Computed values

Formula  Space group  Case  Method  Remark  Result
CoPtPdMn  Pmmm  -1.6% uniaxial strain along [010]  MACE-MPA-0 (machine-learned potential)  -  V/N 14 Å^3/atom
GaBCO  -  two-dimensional crystal  DFT (r2SCAN)  doubtful  IP 6.4 eV
ordered In0.5Ga0.5N  Pmn21  +2% uniaxial strain along [010], other dimensions held  DFT (PBE)  -  avg. NN distance rNN 2.030 angstrom; shortest Ga–neighbor distance in the first coordination shell 1.970 angstrom; distance from Ga to its farthest first-shell neighbor 2.036 angstrom
HfNbC2  P4/mmm  -  AM05  -  V/N 11 Å^3/atom